Computed values

At the r²SCAN level, interstitial H at the coincidence interface of B20 CoSi(001) with TiN(001) (minimum-energy site, areal solute density 1/0.77 nm⁻², commensurate 4:9 surface cells, θ = 0°, ε(TiN) = -2.4%, -2.4%) (remark: an idealized interface, with no sites tried inside the TiN; the host has moments that may be an artifact; the interface was relaxed in a higher electronic state) shows a nearest Co neighbour distance from the H solute of 1.63 angstrom, a nearest Si neighbour distance from the H solute of 2.01 angstrom, a nearest Ti neighbour distance from the H solute of 2.05 angstrom, a Bader charge of solute H of -0.35 e and a Voronoi cell volume of the H solute of 8.2 Å3. At the r²SCAN level, a Zn atom (bonded to 4 O and 1 H; to 4 O without the defect; 2.01 Å from the defect) at interstitial H (charge -1; as H on metal; nearest metals Zn at 1.8 Å, In at 1.9 Å, Zn at 2.0 Å, Zn at 3.0 Å and In at 3.1 Å) in amorphous In-Zn-O with In:Zn = 1:1 (remark: such values missed their lab check; a learned potential made the glass; it may ionize in a larger cell; usually not the lowest form at this charge) shows a C_Q(⁶⁷Zn) of -7.8 MHz and an asymmetry ηQ of the quadrupole coupling tensor of 0.81. At the PBEsol level, the V_{Ni}-Pt_{Ni} complex in MnP-type nickel monosilicide (at the global minimum of its migration energy profile) (remark: a rival form or path lies close; not checked against measurements) shows a relaxation volume of 3.3 Å3. At the B3LYP-D4/C-PCM level, the third transition state in the aqueous cleavage of the Si-O bond of SiF3-OSi(OH)3 (a cluster model of SiO2) by OH⁻ (3 further explicit waters, etchant at 1 mol/L, associative path; at this point: Si-O breaks and 3 H transfers) shows a Si–O distance to the leaving group of 1.823 angstrom and an imaginary frequency (absolute value) of 480 1/cm.